At the AMSET without the carriers' screening of phonons (r²SCAN's bands fitted to HSE06's, with spin-orbit coupling) level, Heusler TiFe2Ge (temperature: 300, bands: hse06, carriers: electrons, doping: 19) shows a POP share of the total electron scattering rate at 300 K (pure crystal) of 71 %, a Fröhlich scattering rate for electrons in the pristine material at 300 K of 23.1 per ps and an n-type Seebeck coefficient S (10¹⁹ cm⁻³, 300 K, AMSET) of -581 μV K⁻¹. At the AMSET (r²SCAN's bands fitted to HSE06's, with spin-orbit coupling) level, alpha-MgH2 (P42/mnm) (temperature: 300, bands: hse06, carriers: electrons, doping: 19) shows a POP share of the total electron scattering rate at 300 K (pure crystal) of 60 %, a Fröhlich scattering rate for electrons in the pristine material at 300 K of 3.9 per ps and an n-type Seebeck coefficient S (10¹⁹ cm⁻³, 300 K, AMSET) of -317 μV K⁻¹. According to AMSET without the carriers' screening of phonons (r²SCAN's bands fitted to HSE06's, with spin-orbit coupling), orthorhombic MgAs2Te2Se2 (Pnma) has a POP share of the total electron scattering rate at 300 K (pure crystal) of 91 %, an n-type power factor anisotropy at 300 K (AMSET, best-axis peak over worst-axis value at the same doping) of 33.9, a maximum n-type power factor along the best axis at 300 K (AMSET) of 24.0 μW/(cm K²), an electrical conductivity at an electron concentration of 10¹⁹ cm⁻³ and 300 K (AMSET) of 173 S/cm and an electron drift mobility μ computed using AMSET at a carrier density of 10¹⁹ cm⁻³ and 300 K of 108 cm² V⁻¹ s⁻¹. According to AMSET without the carriers' screening of phonons (r²SCAN's bands fitted to HSE06's, with spin-orbit coupling), cubic Pt3Zr3Sb4 (I-43d) has a POP share of the total electron scattering rate at 300 K (pure crystal) of 89 %, an n-type power factor anisotropy at 300 K (AMSET, best-axis peak over worst-axis value at the same doping) of 1.0, a maximum n-type power factor along the best axis at 300 K (AMSET) of 21.9 μW/(cm K²), an electrical conductivity at an electron concentration of 10¹⁹ cm⁻³ and 300 K (AMSET) of 179 S/cm and an electron drift mobility μ computed using AMSET at a carrier density of 10¹⁹ cm⁻³ and 300 K of 112 cm² V⁻¹ s⁻¹. According to AMSET (r²SCAN's bands fitted to HSE06's, with spin-orbit coupling), monoclinic Al3In2Sb5 (C2) (temperature: 300, bands: hse06, carriers: electrons, doping: 19) has a POP share of the total electron scattering rate at 300 K (pure crystal) of 76 %, a Fröhlich scattering rate for electrons in the pristine material at 300 K of 6.8 per ps and an n-type Seebeck coefficient S (10¹⁹ cm⁻³, 300 K, AMSET) of -225 μV K⁻¹.